DFT results

β-Si3N4(0001) with 6.0 NH2 and 6.0 NH per nm², reaction N-SiH2(NHtBu)* + H → N-SiH(NHtBu)* + H2 (hydrogen abstraction by a radical; following N-H* + SiH2(NHtBu)2 → N-SiH2(NHtBu)* + tBuNH2; the grafted Si is bonded to one NH of the surface), 1.50 nm² cell
functional: r2SCAN+rVV10
remark: no other adsorption site was searched
ZPE contribution to the adsorption energy of the intact reactant: 0.04 eV

(100) germanium with a 2×1 dimer reconstruction and every dimer atom singly Br-terminated, etch step (*Ge)2(*GeBr)GeBr + F2(g) → (*Ge)2GeBrF + *GeBrF (F2 breaking the Ge-Ge dimer bond), 1.28 nm² slab model
functional: r2SCAN+rVV10
change in zero-point energy upon adsorption, before reaction: 0 eV
ΔE_ZPE for forming the product from the separated reactants: 0.05 eV

H-covered GaN(0001) surface with (2×2) periodicity and N adatoms, reaction NH2(g) + H* → NH3(g) (abstraction by a radical) at a surface N adatom, lateral cell area of 1.05 nm²
functional: r2SCAN+rVV10
remark: the surface has already gained unpaired spins
change in zero-point energy on adsorption, before reaction: 0.13 eV

α-cristobalite SiO2(101) with a single-silanol density of 4.9 nm⁻², reaction Mg-O-H* + TiCl4 → Mg-O-TiCl3* + HCl (next cycle's ligand exchange; following O-H* + MgCp2 → O-Mg(C5H5)* + CpH and then O-Mg(C5H5)* + H2O → O-Mg(OH)* + CpH; the grafted Mg is bonded to two O and one OH of the surface), lateral cell size 1.63 nm²
functional: r2SCAN+rVV10
remark: includes a rearrangement of the surface; other bonds change too; the reference surface relaxed to a lower form; the starting fragment isn't quite the equation's
ZPE contribution to the adsorption energy of the intact reactant: -0.04 eV

hydroxylated m-HfO2(-111) slab carrying 2.3 terminal OH and 2.3 bridging OH groups per square nanometre, reaction OH* + EtOH → OEt* + H2O (surface group's replacement), lateral cell size 1.31 nm²
functional: r2SCAN+rVV10
ZPE contribution to the adsorption energy of the intact reactant: 0.06 eV
ZPE correction to the reaction energy from separated reactants to separated products: -0.06 eV

clean Si(111)-(2×2) with adatoms, reaction AsCl3(g) → AsCl2* + Cl* (dissociative adsorption; AsCl2 goes to the Si rest atom and Cl to the Si adatom) at an adatom and the nearest rest atom (bare Si and bare Si), lateral cell area of 1.54 nm²
functional: r2SCAN+rVV10
change in zero-point energy on adsorption, before reaction: 0.01 eV
difference in zero-point energy between the product and the separated reactants (product minus reactants): 0.05 eV